Calculated properties

K2BaSiTe4 [P-421c] was studied in r²SCAN, where its volume equals 37.2 Å³/atom.

Within r²SCAN, the titanium gold boride Ti2AuB3 [P-3m1] is found to have a volume of 10.8 Å³/atom.